Simulation summary

| Crystal | Case | Functional | Remark | log10 uptake rate on Ru(0001) minus log10 uptake rate on SiOCH at 150 °C | log10 uptake rate on Ru(0001) minus log10 uptake rate on SiOCH at 250 °C | log10 uptake rate on Ru(0001) minus log10 uptake rate on SiOCH at 350 °C |
|---|---|---|---|---|---|---|
| bare Ru(0001) versus methylated amorphous SiO2 (SiOCH model) with 2.8 Si-CH3 per nm² and 1.4 OH per nm² | initial uptake of RuO4 after the inhibitor trimethylamine (100 Pa; a full layer wherever it stays), precursor at 10 Pa | transition-state theory on optB88-vdW//r²SCAN+rVV10 (no better than guessing on published processes) | r2SCAN+rVV10 missed its lab check on sticking probabilities; first steps on ideal surfaces, not a film's selectivity; one patch of a glass that a learned potential made; the slab may have a lower form; this approach missed its lab check on selectivity; uptake on Ru(0001) may be too high; uptake on SiOCH may be too low | 12.0 | 10.5 | 9.5 |